Task: estimate the DFT (r2SCAN) result for Hg9Te [No. 4].
Answer: energy of formation -0.01 eV/atom